Computed values

[r2SCAN with HSE06 band edges] wurtzite AlN, point defect Ru_Al, in the growth that favours it most: formation energy with Fermi level at valence band top (charge +3) = 0.30 eV, formation energy with Fermi level at valence band top (charge +2) = 0.62 eV, formation energy with Fermi level at valence band top (charge +1) = 1.73 eV, formation energy with Fermi level at valence band top (charge 0) = 4.68 eV, formation energy with Fermi level at valence band top (charge -1) = 8.37 eV, formation energy with Fermi level at valence band top (charge -2) = 12.79 eV